Calculated properties

Q: What does r2SCAN + T-matrix and Boltzmann transport give for a Ta_Ge center in Ge (q = +1, Ta relaxed off-site to a vacancy–interstitial-like geometry, no electron–phonon scattering, defect density 1e20 cm⁻³) (remark: this method missed its lab check on dopants that give free carriers)?
A: The defect contribution to the mean phonon scattering rate at 0.5 THz is 0.098 ns⁻¹, the defect contribution to the mean phonon scattering rate at 1 THz is 2.0 ns⁻¹, the defect contribution to the mean phonon scattering rate at 1.5 THz is 30 ns⁻¹, the defect contribution to the mean phonon scattering rate at 2 THz is 87 ns⁻¹, the defect contribution to the mean phonon scattering rate at 3 THz is 140 ns⁻¹ and the defect contribution to the mean phonon scattering rate at 4 THz is 180 ns⁻¹.

Q: What does HSE06 (partly with r2SCAN force constants) + T-matrix and Boltzmann transport give for Na on Ga's site in beta-Ga2O3 (C2/m) (octahedral Ga site, neutral, 1e20 defects/cm³) (remark: the same calculation in r2SCAN missed its lab check; rough, as an atom is too loosely held to be harmonic)?
A: The defect contribution to the mean phonon scattering rate at 1.5 THz is 250 ns⁻¹, the defect contribution to the mean phonon scattering rate at 2 THz is 69 ns⁻¹, the defect contribution to the mean phonon scattering rate at 3 THz is 100 ns⁻¹, the defect contribution to the mean phonon scattering rate at 4 THz is 130 ns⁻¹ and the defect contribution to the mean phonon scattering rate at 6 THz is 130 ns⁻¹.

Task: estimate the HSE06 (partly with r2SCAN force constants) + T-matrix and Boltzmann transport result for a H_i center in ZnInGaO4 (R3m) (ordered approximant, net defect charge +1 e, 1×10²⁶ defects/m³, e-ph scattering omitted) (remark: the same calculation in r2SCAN missed its lab check on dopants that give free carriers; the defect's scattering is probably a little low; the real, disordered material conducts heat much less well; rough, as an atom is too loosely held to be harmonic).
Answer: defect contribution to the mean phonon scattering rate at 1.5 THz 12 ns⁻¹

Task: estimate the r2SCAN + T-matrix and Boltzmann transport result for a Ge_Zn center in ZnTe (neutral point defects, number density 1·10²⁰ cm⁻³) (remark: this method missed its lab check).
Answer: defect contribution to the mean phonon scattering rate at 0.5 THz 2.0 ns⁻¹, defect contribution to the mean phonon scattering rate at 1 THz 220 ns⁻¹, defect contribution to the mean phonon scattering rate at 1.5 THz 64 ns⁻¹ and defect contribution to the mean phonon scattering rate at 2 THz 38 ns⁻¹

Task: estimate the PBEsol (partly with r2SCAN force constants) + T-matrix and Boltzmann transport result for S on Sb's site in AlSb (F-43m) (charge +1, no free-carrier scattering, 1e20 defects/cm³) (remark: the same calculation in r2SCAN missed its lab check on dopants that give free carriers; the defect's scattering is probably a little low).
Answer: defect contribution to the mean phonon scattering rate at 0.5 THz 0.045 ns⁻¹, defect contribution to the mean phonon scattering rate at 1 THz 0.83 ns⁻¹, defect contribution to the mean phonon scattering rate at 1.5 THz 11 ns⁻¹, defect contribution to the mean phonon scattering rate at 2 THz 59 ns⁻¹ and defect contribution to the mean phonon scattering rate at 3 THz 110 ns⁻¹

Task: estimate the PBEsol (partly with r2SCAN force constants) + T-matrix and Boltzmann transport result for interstitial Ar in C (Fd-3m) (neutral, 1e20 defects/cm³) (remark: the same calculation in r2SCAN missed its lab check; from a small supercell, whose images affect the defect strongly).
Answer: defect contribution to the mean phonon scattering rate at 4 THz 0.84 ns⁻¹, defect contribution to the mean phonon scattering rate at 6 THz 11 ns⁻¹, defect contribution to the mean phonon scattering rate at 8 THz 200 ns⁻¹, defect contribution to the mean phonon scattering rate at 12 THz 160 ns⁻¹, defect contribution to the mean phonon scattering rate at 16 THz 140 ns⁻¹ and defect contribution to the mean phonon scattering rate at 24 THz 140 ns⁻¹

Task: estimate the PBEsol (partly with r2SCAN force constants) + T-matrix and Boltzmann transport result for interstitial C in wurtzite ZnO (P63mc) (charge +1, 1 unpaired electron, no free-carrier scattering, 1e20 defects/cm³) (remark: the same calculation in r2SCAN missed its lab check on dopants that give free carriers; the defect's scattering is probably a little low; leaves out scattering by the defect's spin or reorientation; from a small supercell, whose images affect the defect strongly; rough, as an atom is too loosely held to be harmonic).
Answer: defect contribution to the mean phonon scattering rate at 1.5 THz 7.7 ns⁻¹, defect contribution to the mean phonon scattering rate at 2 THz 57 ns⁻¹, defect contribution to the mean phonon scattering rate at 3 THz 67 ns⁻¹ and defect contribution to the mean phonon scattering rate at 4 THz 59 ns⁻¹

Task: estimate the HSE06 (partly with r2SCAN force constants) + T-matrix and Boltzmann transport result for a N_i center in InP (charge state q = 0, spin S = 1/2, defect density 1×10²⁰ cm⁻³) (remark: the same calculation in r2SCAN missed its lab check; leaves out scattering by the defect's spin or reorientation; from a small supercell, whose images affect the defect strongly; rough, as an atom is too loosely held to be harmonic).
Answer: defect contribution to the mean phonon scattering rate at 0.5 THz 0.069 ns⁻¹, defect contribution to the mean phonon scattering rate at 1 THz 1.9 ns⁻¹, defect contribution to the mean phonon scattering rate at 1.5 THz 52 ns⁻¹, defect contribution to the mean phonon scattering rate at 2 THz 51 ns⁻¹ and defect contribution to the mean phonon scattering rate at 3 THz 49 ns⁻¹

Task: estimate the r2SCAN + T-matrix and Boltzmann transport result for a Zn_i center in β-Si3N4 (P6_3/m) (neutral point defects, number density 1·10²⁰ cm⁻³) (remark: this method missed its lab check; this method makes the pure crystal's conductivity far too high; rough, as an atom is too loosely held to be harmonic).
Answer: defect contribution to the mean phonon scattering rate at 2 THz 1.3 ns⁻¹, defect contribution to the mean phonon scattering rate at 3 THz 20 ns⁻¹, defect contribution to the mean phonon scattering rate at 4 THz 32 ns⁻¹, defect contribution to the mean phonon scattering rate at 6 THz 58 ns⁻¹, defect contribution to the mean phonon scattering rate at 8 THz 66 ns⁻¹ and defect contribution to the mean phonon scattering rate at 12 THz 130 ns⁻¹

Q: What does r2SCAN + T-matrix and Boltzmann transport give for a La_In center in InN (neutral point defects, number density 1·10²⁰ cm⁻³) (remark: this method missed its lab check)?
A: The defect contribution to the mean phonon scattering rate at 0.5 THz is 0.052 ns⁻¹, the defect contribution to the mean phonon scattering rate at 1 THz is 0.93 ns⁻¹, the defect contribution to the mean phonon scattering rate at 1.5 THz is 7.3 ns⁻¹, the defect contribution to the mean phonon scattering rate at 2 THz is 63 ns⁻¹, the defect contribution to the mean phonon scattering rate at 3 THz is 35 ns⁻¹ and the defect contribution to the mean phonon scattering rate at 4 THz is 14 ns⁻¹.

Task: estimate the PBEsol (partly with r2SCAN force constants) + T-matrix and Boltzmann transport result for a H_N center in c-BN (neutral, H relaxed off-center, defect concentration 1 × 10²⁰ cm⁻³) (remark: the same calculation in r2SCAN missed its lab check; from a small supercell, whose images affect the defect strongly; rough, as a distortion around the defect is nearly unstable).
Answer: defect contribution to the mean phonon scattering rate at 3 THz 1.4 ns⁻¹, defect contribution to the mean phonon scattering rate at 4 THz 5.1 ns⁻¹, defect contribution to the mean phonon scattering rate at 6 THz 45 ns⁻¹, defect contribution to the mean phonon scattering rate at 8 THz 250 ns⁻¹, defect contribution to the mean phonon scattering rate at 12 THz 280 ns⁻¹ and defect contribution to the mean phonon scattering rate at 16 THz 160 ns⁻¹

Q: What does r2SCAN + T-matrix and Boltzmann transport give for a Fe_Al center in corundum (Al2O3) (charge state +1, 2 unpaired electrons, free-carrier scattering neglected, defect concentration 1 × 10²⁰ cm⁻³) (remark: this method missed its lab check on dopants that give free carriers; the defect's scattering is probably a little low; leaves out scattering by the defect's spin or reorientation; the change in the bonds probably reaches beyond the atoms calculated)?
A: The defect contribution to the mean phonon scattering rate at 2 THz is 0.22 ns⁻¹, the defect contribution to the mean phonon scattering rate at 3 THz is 1.3 ns⁻¹, the defect contribution to the mean phonon scattering rate at 4 THz is 4.9 ns⁻¹, the defect contribution to the mean phonon scattering rate at 6 THz is 47 ns⁻¹, the defect contribution to the mean phonon scattering rate at 8 THz is 76 ns⁻¹ and the defect contribution to the mean phonon scattering rate at 12 THz is 81 ns⁻¹.